Simulation summary

Ta6Cr3Co3C2 [Imm2]
functional: r²SCAN
shear modulus: 135 GPa
Young's modulus: 338 GPa

In$_{4}$LiSr [Immm, no. 71]
functional: r²SCAN+rVV10
shear modulus: 25 GPa
Young's modulus: 62 GPa